Computed values

Crystal & System & Method & Result \\
\hline
bare Ru(0001) & tetrakis(dimethylamido)hafnium adsorbed on a full inhibitor layer of 1-hexene (bound by BuCHCH2 → C6H11* + ½ H2; 4.4 per nm²), less one molecule per cell,, 1.57 nm² cell & r2SCAN+rVV10 & shortest intermolecular H···H contact (molecule to inhibitor) 2.13 angstrom; height of the precursor Hf atom above the topmost heavy atom of the undisturbed layer -0.4 angstrom; net Bader charge on the adsorbed molecule 0.00 e \\
clean Cu(111) & bis(cyclopentadienyl)dimethylhafnium adsorbed on a full inhibitor layer of butanethiol (bound by BuSH → C4H9S* + ½ H2; 6.1 per nm²), less one molecule per cell,, 1.48 nm² surface unit cell & r2SCAN+rVV10 & shortest intermolecular H···H contact (molecule to inhibitor) 2.23 angstrom; height of the precursor Hf atom above the topmost heavy atom of the undisturbed layer 2.7 angstrom; net Bader charge on the adsorbed molecule 0.01 e \\
clean W(110) & bis(tert-butylimido)bis(dimethylamido)molybdenum adsorbed on a full inhibitor layer of butanethiol (bound by BuSH → C4H9S* + ½ H2; 6.1 per nm²), 1.48 nm² surface unit cell & r2SCAN+rVV10 & shortest intermolecular H···H contact (molecule to inhibitor) 2.33 angstrom; height of the precursor Mo atom above the topmost heavy atom of the undisturbed layer 4.6 angstrom; net Bader charge on the adsorbed molecule 0.01 e \\
clean (100)-oriented TiN surface & tricarbonyl(trimethylenemethane)ruthenium adsorbed on a full inhibitor layer of butylsilane (bound by SiH3(nBu) → SiC4H11* + ½ H2; 5.6 per nm²), less one molecule per cell,, 1.78 nm² surface unit cell & r2SCAN+rVV10 & shortest intermolecular H···H contact (molecule to inhibitor) 2.23 angstrom; height of the precursor Ru atom above the topmost heavy atom of the undisturbed layer 1.9 angstrom; net Bader charge on the adsorbed molecule -0.02 e \\